Computed values

Formula & Space group & Case & Method & Result \\
\hline
CaZrPd2Pb & Cmmm & at 2 GPa & PBE & density of states within about 0.2 eV of the Fermi level 0.509 states/eV per atom \\
Mg2ZnO3 & P-3m1 & -1.5% uniaxial strain along [0001], other dimensions held & r2SCAN & lowest optical phonon at the zone centre (negative if imaginary) 150.7 cm⁻¹; mean electronic relative permittivity 3.440; long-wavelength refractive index (mean over directions) 1.855; birefringence (extraordinary less ordinary index) -0.024 \\
beta-Mn2V2O7 & C2/m & +1% biaxial strain in the (100) plane & PET-OMat-S (machine-learned potential) & energy relative to the unstrained cell 0.841 meV/atom; mean in-plane stress, positive in tension 1.055 GPa \\
ordered Sr$_{0.5}$Ca$_{0.5}$TiO$_3$ & Cmcm, #63 & - & PBE & calculated band gap 2.07 eV \\